Calculated properties

- monoclinic HfO2, (Cu_i–La_Hf) defect complex, total spin moment of 0 μB in the 0 charge state and 1 μB in the -1 charge state, with a metastable structure in the 0 charge state: HISS (remark: one charge is never the lowest (negative U); such values missed their lab check) E_rel (q = 0, from the q = -1 geometry) 1.40 eV, HR factor, q = 0, starting at the q = -1 geometry 36, effective phonon frequency ħΩ for charge state 0 in the 0/-1 configuration coordinate diagram 34 meV, effective phonon frequency ħΩ for charge state -1 in the 0/-1 configuration coordinate diagram 30 meV
- zinc-blende GaAs (F-43m), (V_As–Si_As) defect complex, spin-polarized, total moment 1 μB at charge state +1 and 0 μB at charge state 0: hybrid DFT (HSE06) (remark: one charge is never the lowest (negative U); such values missed their lab check) E_rel (q = 0, from the q = +1 geometry) 0.66 eV